DFT results

According to r2SCAN, PbGeSi16C2 (Cm) (remark: doubtful: it includes the strain energy of another functional's geometry) has an energy of mixing ΔE_mix (reference states: GeSi8C and PbSi8C, both in space group R3m) of -1.332 meV per atom.